Crystal & Symmetry & Case & Method & Remark & Result \\
\hline
silica (SiO2) & P213, cubic & uniaxial strain ε = +2.4% along [110] & non-SCC DFTB (tight binding) & doubtful & strain energy -4.386 meV per atom; uniaxial stress (+ tensile, − compressive) 1.937 GPa \\
Ga3As2Sb & Cm, monoclinic & +1.6% strain along the [001] axis, no transverse cell relaxation & DFT-PBE & - & strain energy 2.088 meV per atom; uniaxial stress (+ tensile, − compressive) 1.660 GPa \\
GeSiN2O & Cc, monoclinic & (100) in-plane biaxial strain of +1.5%, no out-of-plane cell relaxation & DFT-PBE & - & strain energy 4.384 meV per atom; average in-plane stress (tensile positive) 3.848 GPa \\
GeHf2O6 & C2 & +3.6% biaxial strain in the (100) plane, other dimensions held & SevenNet-l3i5 (machine-learned potential) & - & strain energy 9.582 meV per atom; average in-plane stress (tensile positive) 2.454 GPa \\